First-principles data

## β-nickel diarsenide(100), 9.3 Å slab
r²SCAN results
remark: doubtful: it includes the strain energy of another functional's geometry
surface energy: 1.33 J/m²

## InAl2As3(11-20) in P3m1, no. 156, 6.2 Å slab
PBEsol results
surface energy: 0.72 J/m²

## RbK5F6 in C2/m, no. 12
PBEsol results
energy of formation: -2.70 eV per atom

## potassium fluoride(001) in Fm-3m, no. 225, 8.1 Å slab
PBE results
mean distance to the nearest neighbour: 2.690 Å
distance between the film's outermost nuclei: 5.399 Å
shortest distance between two atoms: 2.682 Å